DFT results

bare ruthenium(0001), reaction SiMe3(NMe2) → C5H14NSi* + H* (by C-H scission; SiMe3(NMe2) = (dimethylamino)trimethylsilane), simulation cell cross-section 1.01 nm²
functional: RPBE//r2SCAN+rVV10
remark: r2SCAN+rVV10 missed its lab check on barriers
activation energy from the adsorbed state: 0.61 eV
apparent activation energy relative to the separated reactants: 1.33 eV

bare monoclinic WO$_{3}$(001) substrate, ordered monolayer of the thiol C12H10S (R-SH → RS* + H*, R = biphenyl-4-yl, H* on a surface anion), grafting density 1.84 molecules/nm², 1 per simulation cell
functional: rev-vdW-DF2
remark: protons moved, so the layer isn't quite the equation's product
mean count of surface attachment bonds: 1 per molecule
adsorbate–surface S–W bond length: 2.92 Å

aqueous SiH3-SiH3, prior to attack on the bond marked by the dash
functional: ωB97M-V/SMD//B3LYP-D4
WBI of the Si–Si bond to the leaving group: 1.01
intrinsic atomic orbital (IAO) charge on the Si center: 0.39 e
net atomic charge of the leaving Si from IAO population analysis: 0.39 e
highest occupied orbital eigenvalue ε$_{H}$: -10.248 eV
lowest unoccupied molecular orbital (LUMO) energy (state may be diffuse): 1.155 eV

amorphous InGaZnO$_{4}$ cooled from the melt at 3 K/ps, metal with a share of the trapped electrons at an O vacancy holding one H (charge -1; with two electrons trapped on metals)
functional: r2SCAN
remark: such values missed their lab check, which had only other elements; a learned potential made the glass; some sites may ionize in a larger cell; some sites include a lasting rearrangement of the glass; most sites are probably less stable than at charge +1
average absolute ¹¹⁵In quadrupole coupling constant C_Q over 16 sites occupied by In: 244 MHz
¹¹⁵In nuclear quadrupole coupling constant C_Q (absolute value, minimum over 16 indium sites): 119 MHz
magnitude of the ¹¹⁵In NQCC C_Q, highest of 16 In-occupied sites: 406 MHz
spread (1 s.d.) in the absolute value of the nuclear quadrupole coupling constant C_Q of ¹¹⁵In among 16 sites where the atom is indium: 98 MHz
mean absolute ¹¹⁵In NQCC (C_Q) for the 4 sites with 3 O in the first coordination shell: 338 MHz
mean absolute ¹¹⁵In NQCC (C_Q) for the 4 sites with 4 O in the first coordination shell: 203 MHz

water-induced Si–H scission in Si(OH)$_{3}$-H under aqueous conditions, +3 explicit H2O, pure H2O, associative
functional: r2SCAN-D4/SMD//B3LYP-D4
remark: this method missed its lab check; the change with temperature is unreliable
log10 of the Eyring rate constant per bond (s⁻¹) in pure water at 80 °C: -0.5
log10 of the Eyring rate constant per bond (s⁻¹) in pure water at 160 °C: 0.4

gas-phase reaction SnCl3(StBu) → SnCl3(SH) + Me2C=CH2
functional: transition-state theory on r2SCAN-D4//PBE0-D3(BJ)
remark: not checked against measurements
log10 k$_{uni}$ (s⁻¹) in the high-pressure limit at 200 °C: -2.9
log10 k$_{uni}$ (s⁻¹) in the high-pressure limit at 300 °C: 0.1
log10 k$_{uni}$ (s⁻¹) in the high-pressure limit at 400 °C: 2.2

bare platinum(111), reaction AcOH → OAc* + H* (by O-H scission; AcOH = acetic acid), simulation cell cross-section 1.07 nm²
functional: r2SCAN+rVV10
remark: its electronic state is in doubt
atoms-in-molecules (AIM) charge of the reacting H atom at the transition state: 0.23 e

gaseous Zr(OMe)3⁺, singlet, cation of: trimethoxozirconium
functional: ωB97X-D3(BJ)
Zr–O distance (center to ligand): 1.872 Å
angle O-Zr-O: 113 °

pristine Si(100) with tilted dimers in a p(2×2) arrangement, reaction Ge2H6 → GeH2(GeH3)* + H*, 1.18 nm² slab cell, gas phase at 10 Pa
functional: transition-state theory on r2SCAN+rVV10
remark: this method missed its lab check on sticking probabilities; a lower path may exist; with estimated vibrations
Arrhenius activation energy at 250 °C, relative to the adsorbed state: 0.26 eV
log₁₀ of the Arrhenius prefactor for the surface reaction starting from the adsorbed state, in s⁻¹, at 250 °C: 14.0
log10 of the rate constant from the adsorbed state in s⁻¹ at 250 °C: 11.5
lg(k$_{rev}$/s⁻¹), T = 250 °C: -6.2
log10 of the reactive sticking coefficient at 250 °C: 0.0

Mo(110) (bare) against a-Si$_{3}$N$_{4}$ terminated by NH$_{2}$ at 4.3 per nm² and NH at 4.3 per nm², initial uptake of MoCl5 after the inhibitor 1-octanethiol (100 Pa; a layer with a one-molecule gap in each cell wherever it stays), precursor gas at 10 Pa
functional: transition-state theory on r2SCAN+rVV10 (no better than guessing on published processes)
remark: this method missed its lab check on sticking probabilities; first steps on ideal surfaces, not a film's selectivity; one patch of a glass that a learned potential made; the limits are for a further step that takes 1 s or no time; the slab has a lower form; this approach missed its lab check on selectivity; uptake on Mo(110) is rough; uptake on Si3N4 may be too high
lower bound on log10(r$_{uptake}$ on Mo(110) / r$_{uptake}$ on Si$_{3}$N$_{4}$) at 250 °C: -1.3
upper end of the range of log10(rate on Mo(110) / rate on Si$_{3}$N$_{4}$) for uptake at 250 °C: 0.0

gas-phase dissociation AlMe2(SiH3) → AlMe(SiH3) + CH3
functional: r2SCAN-D4//ωB97X-D3(BJ)
remark: not checked against measurements
dissociation energy at 0 K: 3.17 eV

amorphous-phase In$_{2}$O$_{3}$, In atom (bonded to 5 O; 2.69 Å from the defect) at interstitial H (charge +1; as a hydroxyl; nearest metals In at 2.6 Å, In at 2.7 Å, In at 2.8 Å, In at 2.9 Å and In at 3.1 Å)
functional: r2SCAN
remark: such values missed their lab check, which had only other elements; a learned potential made the glass; the sign means little, as η is near 1
C_Q(¹¹⁵In): 179 MHz
EFG asymmetry parameter η: 0.95